Computed values

Within B3LYP-D4/C-PCM with no outer waters, aqueous [Cu(N2H4)(H2O)2]⁺ (T-shaped, singlet, ligand bound by 1 amine N; ligand, in any protonation state: hydrazine) is found to have a largest harmonic wavenumber of 3814 cm⁻¹.

Within PBEsol on HSE06 geometries, the F_i-Al_Si associate in α-quartz silicon dioxide (charge -1, spin 1/2, about C1 symmetry, nucleus: F with 1 Si at 1.75 Å and 1 O at 1.99 Å, part of the defect, 1.99 Å from the atom with the most spin) (remark: in a test radical the isotropic part was over 25% off the all-electron value) is found to have an a_iso(¹⁹F) of 168 MHz and a ¹⁹F axial hyperfine parameter (A∥ − a_iso)/2 of 523 MHz.